dissociation of adsorbed CH2CHC(O)CHCHCHC into adsorbed CH2CHC(O)CHCCHC and H on Rh(111); optB88-vdW//rev-vdW-DF2 (remark: the same calculation in rev-vdW-DF2 missed its lab check); activation barrier from the adsorbed reactant: 0.71 eV